Computed values

LDA run on TaNi2Pb intermetallic [No. 225] finished: DOS near E_F (about ±0.2 eV) = 0.459 states/eV per atom, ⟨v_F⟩ = 4.723 10⁵ m/s, modulus of rigidity (Hill average) = 36.12 GPa, VRH-averaged elastic modulus E = 102.2 GPa, second-order elastic constant C11 = 217.0 GPa, second-order elastic constant C12 = 189.7 GPa
PBEsol run on titanium orthosilicate (TiSiO4) [No. 65], +1.5% shear deformation between [010] and [001] (remark: without LO-TO splitting) finished: ω_max(Γ) = 849 cm-1